Calculated properties

orthorhombic InLuO₃ in Pnma by HSE06 -> theoretical electronic band gap 4.10 eV
CaIrInGa2Al in Pmma, (001) surface, 21.3 Å film by HSE06 -> theoretical electronic band gap 0.00 eV
orthorhombic GaInSe₂ in Pmma, atomically thin sheet, 1 layer thick by r²SCAN+D3(BJ) -> theoretical electronic band gap 2.10 eV
B4CO4 in I-4 by HISS -> theoretical electronic band gap 7.99 eV
monoclinic Al₃Sr₂Zn (010) in Cm, 7.0 Å thick by HSE06 -> theoretical electronic band gap 0.00 eV
Ir2CoGe4 in C2/m by HISS+SOC -> theoretical electronic band gap 0.00 eV
tetragonal AlSiSrZn₂ in I4mm by HSE12s -> theoretical electronic band gap 0.00 eV
orthorhombic Co₃NiPd (010) in Cmcm, 11.2 Å thick by LDA (VWN) -> theoretical electronic band gap 0.00 eV
tetragonal PaCl₄ (protactinium tetrachloride) in I4₁/amd, (001)-oriented surface, 9.4 Å thick by PBEsol (remark: doubtful) -> theoretical electronic band gap 0.00 eV
tetragonal AgAuZr₂ (110) in P4mm, 7.4 Å thick by HSE06 -> theoretical electronic band gap 0.00 eV
orthorhombic Ga₄SSe₃ in Pmc2₁, atomically thin sheet, layer count 2 by HSE06+D3 -> theoretical electronic band gap 2.60 eV
CrRuIrGa in F-43m by PBEsol+DMFT (remark: not the ground state) -> theoretical electronic band gap 0.00 eV